transition-state theory on CCSD(T)//PBE0-D3(BJ) predicts that the gas-phase reaction WCl4 + NH3 → WCl3(NH2) + HCl (remark: not checked against measurements; the barrier from the reactants' complex may be much higher) has a log10 of the rate per molecule in s⁻¹ under 100 Pa of the co-reactant (200 °C) of -2.0, a log10 of the rate per molecule in s⁻¹ under 100 Pa of the co-reactant (300 °C) of -1.0 and a log10 of the rate per molecule in s⁻¹ under 100 Pa of the co-reactant (400 °C) of -0.3. transition-state theory on ωB97M(2)//ωB97M-V gives the gas-phase reaction MoOCl4 + NH3 → MoOCl3(NH2) + HCl (remark: not checked against measurements; the barrier from the reactants' complex may be much higher) a log10 of the rate per molecule in s⁻¹ under 100 Pa of the co-reactant (200 °C) of -4.8, a log10 of the rate per molecule in s⁻¹ under 100 Pa of the co-reactant (300 °C) of -3.6 and a log10 of the rate per molecule in s⁻¹ under 100 Pa of the co-reactant (400 °C) of -2.7. transition-state theory on PBE0-D3(BJ) predicts that the gas-phase reaction Sc(OiPr)3 + H2O → Sc(OH)(OiPr)2 + iPrOH (remark: not checked against measurements; the saddle lies below the separated products; the reactants first form a complex; the barrier from the reactants' complex may be much higher) has a log10 of the rate per molecule in s⁻¹ under 100 Pa of the co-reactant (400 °C) of 6.5. transition-state theory on r2SCAN-D4//PBE0-D3(BJ) gives the gas-phase reaction TiCp(OMe)3 + NH3 → TiCp(NH2)(OMe)2 + MeOH (remark: not checked against measurements; the saddle lies below the separated products; the barrier from the reactants' complex may be much higher) a log10 of the rate per molecule in s⁻¹ under 100 Pa of the co-reactant (200 °C) of -5.5, a log10 of the rate per molecule in s⁻¹ under 100 Pa of the co-reactant (300 °C) of -4.2 and a log10 of the rate per molecule in s⁻¹ under 100 Pa of the co-reactant (400 °C) of -3.2.